| Formula | Space group | System | Functional | Remark | Result |
|---|---|---|---|---|---|
| InGaPAs | P-4m2 | neutral P-on-As antisite, 32-atom cell | DSH | - | theoretical largest spacing between adjacent energy levels near the Fermi level 1.347 eV; theoretical electronic gap between occupied and empty levels 1.347 eV |
| Nb5Ta6 (001) surface | C2/m | slab thickness = 12.4 Å | HSE06 | - | density of states within about 0.2 eV of the Fermi energy 1.046 states/eV per atom |
| MnSiGe | Fmm2 | - | MS0 | - | density of states within about 0.4 eV of the Fermi energy 0.186 states/eV per atom; spin polarisation near the Fermi level 85.17 %; highest spin magnetic moment among all atomic sites 1.084 μ_B |
| LiMnNaS2 | P1 | - | r2SCAN | - | highest spin magnetic moment among all atomic sites 4.292 μ_B |
| Fe3Pt3V2 | C222 | - | SCAN+rVV10 | doubtful | density of states within about 0.4 eV of the Fermi energy 0.617 states/eV per atom; spin polarisation near the Fermi level -43.79 %; highest spin magnetic moment among all atomic sites 2.927 μ_B |
| Cu4Lu2O4S3Sc2Se | I4mm | - | HSE06 | doubtful: it includes the strain energy of another functional's geometry | ΔH_mix relative to LuScCu2O2Se2 (P4mm) and LuScCu2O2S2 (P4mm) 4.114 meV per atom |
| ZnIn2S2Se2 | P1 | I substituting for Se (site 2 of 2), 1 in 10 | HSE06 | - | energy of substitution 1.75 eV |
| AsCoO6Sr (11-20) surface | P312 | slab thickness = 9.7 Å | PBEsol+U | - | highest spin magnetic moment among all atomic sites 1.338 μ_B |
| AsIn3Te4Zn | P1 | Al substitutional on Zn, site fraction 1/4 | HSE06 | - | theoretical electronic gap between occupied and empty levels 0.000 eV |
| Mg5Ni | P-62m | neutral Mg vacancy (next to 10 Mg and 2 Ni), 36-atom cell, Ni-rich | LDA | doubtful: it includes the strain energy of another functional's geometry | E_form 0.62 eV |
| BCo6Ti2 (111) surface | Fm-3m | slab thickness = 8.4 Å | PBEsol | - | density of states within about 0.2 eV of the Fermi energy 1.037 states/eV per atom; spin polarisation near the Fermi level -45.93 %; highest spin magnetic moment among all atomic sites 0.734 μ_B |
| CdO | - | (110) slab, thickness ~11 Å, Mg replacing the outermost Cd atoms | PBEsol | - | average nearest-neighbor distance ⟨dNN⟩ 2.111 Å; geometric thickness (center to center of the outermost atoms) 8.501 Å; distance from a substituted site to the nearest host atom in the film 1.979 Å |
| CaScS2 | R-3m | neutral Sc vacancy, 28-atom cell, from the pure elements | PBEsol | - | E_form 2.11 eV |
| CNSc4Se2 | P2/m | - | vdW-DF-cx | - | density of states within about 0.4 eV of the Fermi energy 0.290 states/eV per atom |
| VGeO4 | I41md | (110) surface, 4.4 Å film | mBEEF | - | highest spin magnetic moment among all atomic sites 1.056 μ_B |
| Co7Mo2Nb3W | R3m | Ti substitutional on Mo (8-fold site), site fraction 1/8 | PBEsol | doubtful: the average over energy may be far from the value at the Fermi level itself, and can even change the other way | density of states within about 0.4 eV of the Fermi energy 1.253 states/eV per atom |